Computed values

We ran HSE06 on hexagonal Ti2GaN in P63/mmc, #194 and found that its calculated bandgap is 0.00 eV.
When Sc3CoGa2 in P4/mmm is calculated with r²SCAN, the shear elastic modulus is 57 GPa and the E-modulus is 142 GPa.